Compound, Space group, Method, Result
LaMg9Pd2, I4_1/amd, "r²SCAN, with independent particles", "extinction coefficient k of the film at 193 nm 1.45; n (film, λ = 193 nm) 0.56"
hR24-tungsten triboride, R-3m, r2SCAN, calculated density 9.83 g/cm^3; decomposition energy ΔEd (compound minus competing phases) -24 meV per atom; energy of cohesion 6.93 eV/atom; DOS at the Fermi level 0.09 per eV per atom